Compound, Space group, Method, States at the Fermi level per eV per atom of its element (Y 4d), States at the Fermi level per eV per atom of its element (P 3p), States at the Fermi level per eV per atom of its element (Cl 3p)
Y₂PCl₂, P3̄m1, r2SCAN+rVV10, 0.51, 0.051, 0.037